(2×1)-reconstructed Si(100) surface with each dimer bearing one H and one OH, the latter always on the same side of the row, and then 3.4 × 10¹⁴ cm⁻² of F put in place of OH, recoil ejection of SiF from the surface, 8.666 eV center-of-mass recoil of SiF along the outward normal, with its Si atom 1.51 Å below the highest atom and 3 Si-Si bonds to the substrate, cell area 1.18 nm², T = 0 K, one trajectory; r2SCAN molecular dynamics; greatest force pulling the SiF back 4.66 eV/Å; rise of the SiF at the greatest force 1.19 Å; angle of its flight from the normal (as the SiF comes clear) 44 degrees; kinetic energy of its lateral motion (as the SiF comes clear) 0.55 eV; kinetic energy of its rotation and vibration (as the SiF comes clear) 0.06 eV; kinetic energy of the slab (as the SiF comes clear) 0.73 eV